Simulation summary

Compound	Space group	Case	Theory	Mean radial shift ⟨Δr⟩ of the defect's first neighbours (negative if inward) [Å]	Maximum change in position of a host atom [Å]
Pt₉MnZr₂	P4/mmm, tetragonal	neutral platinum vacancy (site 3 of 4), 24-atom simulation cell	r2SCAN	-0.023	0.040